Simulation summary

- cubic NbBiK₂O₆ [Fm-3m], Mo_{Bi}, 1-in-4 replacement: RPBE (remark: doubtful: it includes the strain energy of another functional's geometry) substitution energy -7.65 eV
- In2CTe [R3m], As substituting for C, 1 in 7: DFT (PBEsol) (remark: doubtful: it includes the strain energy of another functional's geometry) substitution energy -2.69 eV
- tetragonal SnHfSr₂O₆ [I4/m], Al_{Sn}, 1-in-4 replacement: DFT (PBEsol) (remark: doubtful) substitution energy -1.13 eV
- monoclinic ordered Hf₀.₆Zr₀.₄N [C2/m], C_{N} (next to 6 Hf), 1-in-15 replacement: DFT (PBE) (remark: doubtful) substitution energy 0.93 eV
- tetragonal NiCo₂S₄ (nickel cobalt sulphide) [I4₁/amd], Pb_{Co}, 1-in-8 replacement: PET-OMat-S (machine-learned potential) substitution energy 2.24 eV
- trigonal PtSnS₄ [P3m1], In_{Sn} (site 1 of 2), 1-in-6 replacement: PBE+D3(BJ) substitution energy 0.70 eV
- rhombohedral ordered In₀.₂Ga₀.₈N [R3m], Zn_{Ga} (site 2 of 4), 1-in-12 replacement: DFT (PBE) substitution energy 2.18 eV
- hexagonal SnCu₃ [P6₃/mmc], Bi_{Sn}, 1-in-6 replacement: r2SCAN+SOC (remark: doubtful: it includes the strain energy of another functional's geometry) substitution energy 1.03 eV
- monoclinic SnMgO₂ [Pm], In_{Mg} (site 2 of 3), 1-in-6 replacement: optB86b-vdW (remark: doubtful: it includes the strain energy of another functional's geometry) substitution energy 3.67 eV
- TiZrCN [P4mm], Cl substituting for C (next to 5 Ti and 1 Zr), 1 in 8: DFT-LDA (remark: doubtful: it includes the strain energy of another functional's geometry) substitution energy 0.18 eV
- CuPt-ordered InP₀.₅As₀.₅, Ru_{In} (next to 3 As and 1 P), 1-in-14 replacement: DFT (r2SCAN) substitution energy 1.92 eV
- HgZnS2 [P3m1], Ag substituting for Hg (site 3 of 3), 1 in 9: revPBE+D3(BJ) (remark: doubtful: it includes the strain energy of another functional's geometry) substitution energy 0.77 eV
- PtNiAl3 [P3m1], Ga substituting for Ni, 1 in 6: DFT-LDA (remark: doubtful: it includes the strain energy of another functional's geometry) substitution energy 1.70 eV
- trigonal AlIn₂N₃ [P3m1], O_{N} (site 6 of 6), 1-in-18 replacement: SevenNet-l3i5 (machine-learned potential) substitution energy -2.05 eV
- rock-salt yttrium monoselenide [Fm-3m], P_{Se}, 1-in-16 replacement: DFT (r2SCAN) substitution energy -0.31 eV
- CdSnF6 [R-3], Sb substituting for Sn, 1 in 4: PBEsol+D3 (remark: doubtful: it includes the strain energy of another functional's geometry) substitution energy 2.08 eV
- rhombohedral GaInO₃ [R3c], W_{In}, 1-in-8 replacement: DFT (PBEsol) (remark: doubtful) substitution energy 1.78 eV
- orthorhombic Sn₂ReMoS₈ [Pmm2], Sb_{Sn} (site 2 of 2), 1-in-4 replacement: PBE+D3(BJ) substitution energy 0.50 eV
- Ge5Si [P21], Mn substituting for Si, 1 in 4: DFT (r2SCAN) (remark: doubtful: it includes the strain energy of another functional's geometry) substitution energy 1.34 eV
- phenacite-type trigermanium tetranitride, B_{Ge}, 1-in-12 replacement: PET-OMat-S (machine-learned potential) substitution energy 0.32 eV
- cubic strontium titanium trioxide [Pm-3m], La_{Sr}, 1-in-8 replacement: rSCAN (remark: doubtful: it includes the strain energy of another functional's geometry) substitution energy -1.16 eV
- rhombohedral Al₇P₂As₅ [R3m], Be_{Al} (site 1 of 7), 1-in-21 replacement: DFT (r2SCAN) substitution energy 1.79 eV
- In2GaAlN4 [I-4], Zn substituting for Ga, 1 in 4: DFT (PBE) substitution energy 2.40 eV
- low-temperature Al₁₁Mn₄, Zn_{Al} (site 3 of 6), 1-in-22 replacement: PET-OMat-S+D3(BJ) (machine-learned potential) substitution energy 0.55 eV